Simulation summary

Calculations on cubic MoWBaNaO6 (space group F-43m, No. 216) with r²SCAN+U yield a shear modulus of 91 GPa and a Young's modulus of 231 GPa.
Calculations on Co5Ni2In11 (space group P1) with DFT-LDA yield a shear modulus of 42 GPa and a Young's modulus of 112 GPa.
Calculations on tetragonal YLaH4 (space group I4_1/amd, No. 141) with r2SCAN meta-GGA yield a shear modulus of 46 GPa and a Young's modulus of 113 GPa.
With r²SCAN+rVV10, we obtain for Ca2CrSiO7·3H2O (space group R3) a shear modulus of 31 GPa and a Young's modulus of 80 GPa.
Calculations on anti-CdI2-type Ti2O with r2SCAN meta-GGA yield a shear modulus of 121 GPa and a Young's modulus of 301 GPa.
With r2SCAN meta-GGA, we obtain for orthorhombic FeB (space group Cmcm, No. 63) a shear modulus of 179 GPa and a Young's modulus of 436 GPa. In the lab, FeB (Pnma) shows a Young's modulus of 343 GPa (298 K).
Calculations on HfTiMnNiSi2 (space group P21/m) with r²SCAN+rVV10 yield a shear modulus of 107 GPa and a Young's modulus of 263 GPa.
Calculations on triclinic Ti3Pd5Mg3O19 (space group P-1, No. 2) with r²SCAN+U yield a shear modulus of 58 GPa and a Young's modulus of 144 GPa.
With r2SCAN meta-GGA, we obtain for trigonal TcRe2O6 (space group P-31m, No. 162) a shear modulus of 138 GPa and a Young's modulus of 355 GPa.
Calculations on tetragonal Al2Mn3ReGe2 (space group P-4m2, No. 115) with r2SCAN meta-GGA yield a shear modulus of 66 GPa and a Young's modulus of 170 GPa.
Calculations on CuFeSc2O5 (space group P63/mmc) with r²SCAN+U yield a shear modulus of 54 GPa and a Young's modulus of 146 GPa.
Calculations on orthorhombic HgCaPoTe (space group Pmmm, No. 47) with r²SCAN+rVV10 yield a shear modulus of 17 GPa and a Young's modulus of 45 GPa.
Calculations on LiAlTe2 (space group I-42d) with r²SCAN+rVV10 yield a shear modulus of 14 GPa and a Young's modulus of 37 GPa.
With r²SCAN+U, we obtain for rhombohedral WMnCo2O6 (space group R3, No. 146) a shear modulus of 56 GPa and a Young's modulus of 151 GPa.
Calculations on cubic SnNiTe (space group P2_13, No. 198) with r2SCAN meta-GGA yield a shear modulus of 45 GPa and a Young's modulus of 116 GPa.
With r2SCAN meta-GGA, we obtain for hexagonal Mo3V4Ti2C9 (space group P-6m2, No. 187) a shear modulus of 226 GPa and a Young's modulus of 545 GPa.
With r2SCAN meta-GGA, we obtain for rhombohedral Fe4NaN4 (space group R-3m, No. 166) a shear modulus of 54 GPa and a Young's modulus of 140 GPa.
Calculations on cubic Co2TiAs (space group Fm-3m, No. 225) with r2SCAN meta-GGA yield a shear modulus of 62 GPa and a Young's modulus of 167 GPa.
With r2SCAN meta-GGA, we obtain for Os3CuAl6 (space group P4/mmm) a shear modulus of 125 GPa and a Young's modulus of 309 GPa.
With r2SCAN meta-GGA, we obtain for tetragonal GaCu3Mn4 (space group P4/mmm, No. 123) a shear modulus of 55 GPa and a Young's modulus of 141 GPa.
With DFT (PBEsol), we obtain for Ti5Ni8Ga3 (space group Pm-3m) a shear modulus of 48 GPa and a Young's modulus of 133 GPa.
Calculations on monoclinic Mn6N (space group C2/m, No. 12) with r2SCAN meta-GGA yield a shear modulus of 69 GPa and a Young's modulus of 163 GPa.
With r2SCAN meta-GGA, we obtain for cubic SnMn4Y (space group F-43m, No. 216) a shear modulus of 38 GPa and a Young's modulus of 97 GPa.
Calculations on tetragonal Y2Si3O3N4 (space group P-42_1m, No. 113) with r2SCAN meta-GGA yield a shear modulus of 102 GPa and a Young's modulus of 255 GPa.